crystal & space group & case & functional & result \\
\hline
IrPd$_{5}$Mo$_{2}$ & No. 38 & +1.12% [100]/[001] shear strain & GGA-PBEsol & electronic DOS in a window of about ±0.2 eV centered on the Fermi energy 0.781 states/eV per atom; elastic strain energy 0.453 meV atom⁻¹; shearing stress 0.896 GPa \\
InAuAg$_{2}$ & No. 123 & - & r2SCAN+SOC & electronic DOS in a window of about ±0.2 eV centered on the Fermi energy 0.269 states/eV per atom \\